{"compound": "SrV(BO3)2", "space_group": "P-1", "method": "r2SCAN+U", "average Bader volume per Sr atom [Å3]": 16.8, "average Bader volume per V atom [Å3]": 6.8, "average Bader volume per B atom [Å3]": 1.6, "average Bader volume per O atom [Å3]": 14.1}
{"compound": "HgCd4Se5", "space_group": "P3m1", "method": "r2SCAN+rVV10", "average Bader volume per Hg atom [Å3]": 27.0, "average Bader volume per Cd atom [Å3]": 22.2, "average Bader volume per Se atom [Å3]": 33.9}
{"compound": "Ag₃RhCl₆", "space_group": "No. 14", "method": "r²SCAN", "average Bader volume per Ag atom [Å3]": 19.4, "average Bader volume per Rh atom [Å3]": 13.3, "average Bader volume per Cl atom [Å3]": 23.6}
{"compound": "SrCoO3", "space_group": "C2/c", "method": "r2SCAN+U", "average Bader volume per Sr atom [Å3]": 16.3, "average Bader volume per Co atom [Å3]": 6.6, "average Bader volume per O atom [Å3]": 12.5}
{"compound": "YPt2Zn", "space_group": "R-3m", "method": "r²SCAN", "average Bader volume per Y atom [Å3]": 14.6, "average Bader volume per Pt atom [Å3]": 24.0, "average Bader volume per Zn atom [Å3]": 12.8}
{"compound": "pyrochlore Lu₂Sn₂O₇", "method": "r²SCAN", "average Bader volume per Lu atom [Å3]": 12.1, "average Bader volume per Sn atom [Å3]": 9.9, "average Bader volume per O atom [Å3]": 13.2}
{"compound": "Ag₁₄AlSn", "space_group": "No. 38", "method": "r²SCAN", "average Bader volume per Ag atom [Å3]": 17.7, "average Bader volume per Al atom [Å3]": 13.0, "average Bader volume per Sn atom [Å3]": 20.6}
{"compound": "SmMn₄Co₈", "space_group": "No. 139", "method": "r²SCAN", "average Bader volume per Sm atom [Å3]": 16.9, "average Bader volume per Mn atom [Å3]": 11.9, "average Bader volume per Co atom [Å3]": 13.5}
{"compound": "BaLa2Co3O9", "space_group": "Cm", "method": "r2SCAN+U", "average Bader volume per Ba atom [Å3]": 19.5, "average Bader volume per La atom [Å3]": 17.4, "average Bader volume per Co atom [Å3]": 7.1, "average Bader volume per O atom [Å3]": 11.2}
{"compound": "ZnSnF₄", "space_group": "No. 2", "method": "r²SCAN", "average Bader volume per Zn atom [Å3]": 8.6, "average Bader volume per Sn atom [Å3]": 20.2, "average Bader volume per F atom [Å3]": 13.2}
{"compound": "ScHf₄Co₅", "space_group": "No. 123", "method": "r²SCAN", "average Bader volume per Sc atom [Å3]": 11.0, "average Bader volume per Hf atom [Å3]": 14.0, "average Bader volume per Co atom [Å3]": 18.3}
{"compound": "Co₂Fe₃Sb(PO₄)₆", "space_group": "No. 1", "method": "r2SCAN+U", "average Bader volume per Co atom [Å3]": 10.9, "average Bader volume per Fe atom [Å3]": 7.4, "average Bader volume per Sb atom [Å3]": 8.7, "average Bader volume per P atom [Å3]": 2.8, "average Bader volume per O atom [Å3]": 15.2}
{"compound": "hcp Sm", "method": "r²SCAN", "average Bader volume per Sm atom [Å3]": 34.8}
{"compound": "Ca₂Co₂AlC", "space_group": "No. 71", "method": "r²SCAN", "average Bader volume per Ca atom [Å3]": 14.3, "average Bader volume per Co atom [Å3]": 24.1, "average Bader volume per Al atom [Å3]": 15.0, "average Bader volume per C atom [Å3]": 16.3}
{"compound": "Ca₅PdGa₂", "space_group": "No. 140", "method": "r²SCAN", "average Bader volume per Ca atom [Å3]": 17.3, "average Bader volume per Pd atom [Å3]": 55.6, "average Bader volume per Ga atom [Å3]": 40.9}
{"compound": "LaYPd4Sn2", "space_group": "P-6m2", "method": "r²SCAN", "average Bader volume per La atom [Å3]": 21.5, "average Bader volume per Y atom [Å3]": 15.1, "average Bader volume per Pd atom [Å3]": 21.5, "average Bader volume per Sn atom [Å3]": 23.0}
{"compound": "Sc₄Zr₂Sn₃N₃", "space_group": "No. 15", "method": "r²SCAN", "average Bader volume per Sc atom [Å3]": 10.7, "average Bader volume per Zr atom [Å3]": 14.8, "average Bader volume per Sn atom [Å3]": 29.9, "average Bader volume per N atom [Å3]": 14.2}
{"compound": "Sr₂RhZn₅", "space_group": "No. 107", "method": "r²SCAN", "average Bader volume per Sr atom [Å3]": 21.9, "average Bader volume per Rh atom [Å3]": 25.8, "average Bader volume per Zn atom [Å3]": 23.4}
{"compound": "C17H14ClNO5", "space_group": "P-1", "method": "r2SCAN+rVV10", "average Bader volume per C atom [Å3]": 9.5, "average Bader volume per H atom [Å3]": 6.1, "average Bader volume per O atom [Å3]": 16.8, "average Bader volume per N atom [Å3]": 14.4, "average Bader volume per Cl atom [Å3]": 30.1}
{"compound": "skutterudite CeOs₄As₁₂", "method": "r²SCAN", "average Bader volume per Ce atom [Å3]": 20.2, "average Bader volume per Os atom [Å3]": 18.1, "average Bader volume per As atom [Å3]": 18.4}
{"compound": "MgPd₄Ga₃", "space_group": "No. 166", "method": "r²SCAN", "average Bader volume per Mg atom [Å3]": 5.3, "average Bader volume per Pd atom [Å3]": 18.5, "average Bader volume per Ga atom [Å3]": 12.8}
{"compound": "La₂ScAg", "space_group": "No. 44", "method": "r²SCAN", "average Bader volume per La atom [Å3]": 30.5, "average Bader volume per Sc atom [Å3]": 22.1, "average Bader volume per Ag atom [Å3]": 33.0}
{"compound": "CdGa₂Te₂Se₂", "space_group": "No. 5", "method": "r2SCAN+rVV10", "average Bader volume per Cd atom [Å3]": 22.9, "average Bader volume per Ga atom [Å3]": 16.4, "average Bader volume per Te atom [Å3]": 39.6, "average Bader volume per Se atom [Å3]": 33.3}
{"compound": "SrIrTeO₆", "space_group": "No. 163", "method": "r²SCAN", "average Bader volume per Sr atom [Å3]": 17.8, "average Bader volume per Ir atom [Å3]": 12.6, "average Bader volume per Te atom [Å3]": 9.1, "average Bader volume per O atom [Å3]": 14.8}
{"compound": "MoTeS", "space_group": "No. 186", "method": "r2SCAN+rVV10", "average Bader volume per Mo atom [Å3]": 14.3, "average Bader volume per Te atom [Å3]": 27.3, "average Bader volume per S atom [Å3]": 22.4}
{"compound": "Rh5Pt6Cu", "space_group": "Immm", "method": "r²SCAN", "average Bader volume per Rh atom [Å3]": 13.6, "average Bader volume per Pt atom [Å3]": 15.8, "average Bader volume per Cu atom [Å3]": 10.1}
{"compound": "SmCuS₂", "space_group": "No. 14", "method": "r²SCAN", "average Bader volume per Sm atom [Å3]": 17.2, "average Bader volume per Cu atom [Å3]": 12.7, "average Bader volume per S atom [Å3]": 23.7}
{"compound": "Bi4CoFe3O12", "space_group": "P1", "method": "r2SCAN+U", "average Bader volume per Bi atom [Å3]": 17.7, "average Bader volume per Co atom [Å3]": 7.8, "average Bader volume per Fe atom [Å3]": 7.6, "average Bader volume per O atom [Å3]": 12.3}
{"compound": "Ba₂Pt₃CuSi₄", "space_group": "No. 115", "method": "r²SCAN", "average Bader volume per Ba atom [Å3]": 22.7, "average Bader volume per Pt atom [Å3]": 24.7, "average Bader volume per Cu atom [Å3]": 15.1, "average Bader volume per Si atom [Å3]": 15.2}
{"compound": "K₂TaI₂Br₄", "space_group": "No. 2", "method": "r2SCAN+rVV10", "average Bader volume per K atom [Å3]": 23.2, "average Bader volume per Ta atom [Å3]": 14.1, "average Bader volume per I atom [Å3]": 47.1, "average Bader volume per Br atom [Å3]": 37.9}
{"compound": "Cd(IO₃)F", "space_group": "No. 19", "method": "r²SCAN", "average Bader volume per Cd atom [Å3]": 14.4, "average Bader volume per I atom [Å3]": 15.3, "average Bader volume per O atom [Å3]": 15.0, "average Bader volume per F atom [Å3]": 13.6}
{"compound": "SrCo₂Ga₉", "space_group": "No. 191", "method": "r²SCAN", "average Bader volume per Sr atom [Å3]": 20.2, "average Bader volume per Co atom [Å3]": 13.4, "average Bader volume per Ga atom [Å3]": 17.6}